According to DFT (r2SCAN), La2MgRh4Ge3 [P-4m2, no. 115] has a quadrupole coupling size (Mg) of 1.30 MHz and a highest NQR line (Mg) of 0.389 MHz. At the DFT (r2SCAN) level, Hf6PdIn2 [P-62m, no. 189] shows a quadrupole coupling size (In) of 319 MHz and a highest NQR line (In) of 53.2 MHz. At the r²SCAN+rVV10 level, Rb2CuP [Cmcm, no. 63] shows a quadrupole coupling size (Cu) of 55.2 MHz, a highest NQR line (Cu) of 27.6 MHz, a field gradient Vzz (P) of -0.22 ×10²¹ V/m² and a field gradient's asymmetry (P) of 0.52. At the DFT (r2SCAN) level, NaCaPt2P2 [Pmc21, no. 26] shows a quadrupole coupling size (Ca) of 2.85 MHz and a highest NQR line (Ca) of 0.612 MHz. According to r²SCAN+rVV10, La6BiSb2As3 [C2/m] has a quadrupole coupling size (Sb) of 1.42 MHz and a highest NQR line (Sb) of 0.392 MHz. According to DFT (r2SCAN), Zr3RhAl3Ge2 [P-62m, no. 189] has a quadrupole coupling size (Al) of 7.91 MHz, a highest NQR line (Al) of 2.32 MHz, a field gradient Vzz (Ge) of -7.12 ×10²¹ V/m², a field gradient's asymmetry (Ge) of 0.00, a quadrupole coupling size (Ge) of 33.8 MHz and a highest NQR line (Ge) of 5.63 MHz. At the DFT (r2SCAN) level, MgCu2Zn10 [Fmmm, no. 69] shows a quadrupole coupling size (Cu) of 13.1 MHz and a highest NQR line (Cu) of 7.03 MHz. According to r²SCAN+rVV10, NaCa2InCl8 [P2/m] has a quadrupole coupling size (Ca) of 0.961 MHz, a highest NQR line (Ca) of 0.184 MHz, a field gradient Vzz (In) of 6.29 ×10²¹ V/m², a field gradient's asymmetry (In) of 0.22, a quadrupole coupling size (In) of 117 MHz and a highest NQR line (In) of 19.5 MHz. According to r²SCAN+U, hollandite-type KCr4O8 has a quadrupole coupling size (Cr) of 15.2 MHz and a highest NQR line (Cr) of 8.50 MHz. At the DFT (r2SCAN) level, Ti2Ni2Rh2GaAl [P-4m2] shows a quadrupole coupling size (Al) of 0.943 MHz and a highest NQR line (Al) of 0.283 MHz. At the r²SCAN+rVV10 level, ordered Na0.5Li0.5BNH5 [P-1, no. 2] shows a quadrupole coupling size (Li) of 0.207 MHz and a highest NQR line (Li) of 0.106 MHz. At the r²SCAN+rVV10 level, MgAs2S4 [C2/m, no. 12] shows a quadrupole coupling size (As) of 139 MHz and a highest NQR line (As) of 69.8 MHz. According to DFT (r2SCAN), VCrC [P21212, no. 18] has a quadrupole coupling size (Cr) of 13.5 MHz and a highest NQR line (Cr) of 7.12 MHz. At the DFT (r2SCAN) level, CrCoNi2 [I-4m2] shows a quadrupole coupling size (Co) of 8.80 MHz and a highest NQR line (Co) of 1.89 MHz. According to DFT (r2SCAN), Ni2Pd3Cu [P4/mmm, no. 123] has a quadrupole coupling size (Cu) of 3.45 MHz and a highest NQR line (Cu) of 1.72 MHz. At the DFT (r2SCAN) level, ThCr2Ge2 [I4/mmm, no. 139] shows a quadrupole coupling size (Cr) of 6.01 MHz, a highest NQR line (Cr) of 3.00 MHz, a field gradient Vzz (Ge) of 9.88 ×10²¹ V/m², a field gradient's asymmetry (Ge) of 0.00, a quadrupole coupling size (Ge) of 46.8 MHz and a highest NQR line (Ge) of 7.81 MHz. According to DFT (r2SCAN), Ca2MgAu3Ga4 [P-4m2] has a quadrupole coupling size (Mg) of 2.64 MHz and a highest NQR line (Mg) of 0.791 MHz. According to r²SCAN+rVV10, BaZr2Se4 [Cmcm, no. 63] has a quadrupole coupling size (Zr) of 14.4 MHz and a highest NQR line (Zr) of 3.87 MHz. At the DFT (r2SCAN) level, Mg3Co4Si4 [I-43m, no. 217] shows a quadrupole coupling size (Co) of 41.0 MHz, a highest NQR line (Co) of 8.79 MHz, a field gradient Vzz (Si) of -7.00 ×10²¹ V/m² and a field gradient's asymmetry (Si) of 0.00. According to DFT (r2SCAN), MgHfIr2 [P4/mmm, no. 123] has a quadrupole coupling size (Hf) of 348 MHz and a highest NQR line (Hf) of 74.6 MHz. According to r²SCAN+U, NiPtGeO6 [P-31c] has a quadrupole coupling size (Ge) of 15.0 MHz, a highest NQR line (Ge) of 2.51 MHz, a field gradient Vzz (O) of -6.96 ×10²¹ V/m², a field gradient's asymmetry (O) of 0.98, a quadrupole coupling size (O) of 4.31 MHz and a highest NQR line (O) of 1.14 MHz. According to r²SCAN+rVV10, CsAgCu2I4 [I222, no. 23] has a quadrupole coupling size (I) of 391 MHz and a highest NQR line (I) of 104 MHz. According to r²SCAN+rVV10, C18H24K2O8S2 [P-1, no. 2] has a quadrupole coupling size (S) of 0.995 MHz and a highest NQR line (S) of 0.567 MHz. According to DFT (r2SCAN), Sr2Mg4Zn3Al [P-4m2] has a quadrupole coupling size (Al) of 6.31 MHz and a highest NQR line (Al) of 1.89 MHz.